DFT results

Compound & Symmetry & System & Theory & Result \\
\hline
In$_{2}$GaP$_{3}$ & #156 & - & DFT (r2SCAN) & isotropic shear modulus μ (Hill approximation) 39.51 GPa; polycrystalline Young's modulus (Hill) 100.7 GPa; elastic constant C$_{11}$ 132.5 GPa; elastic constant C$_{12}$ 47.92 GPa; elastic constant C$_{13}$ 40.02 GPa \\
Mn$_{2}$Ir$_{4}$HgGe & #166 & -1.5% biaxial strain parallel to (0001) & DFT (PBE) & computed bandgap energy 0.00 eV \\